Calculated properties

Compound & Symmetry & Case & Functional & Volume per atom [Å³/atom] \\
\hline
KScHf$_{2}$O$_{6}$ & Amm2, #38 & 5 GPa & PET-MAD-S 1.6 (machine-learned potential) & 13 \\
AlGa5P3As3 & P3m1 & at 4.5 GPa & DFT (PBE) & 21 \\
ordered In$_{0.25}$Al$_{0.75}$P$_{0.25}$As$_{0.75}$ & Pm, #6 & - & GFN1-xTB (tight binding) & 23 \\
tetragonal LaAgV2O6 & P4/mmm & - & DFT (PBE) & 11 \\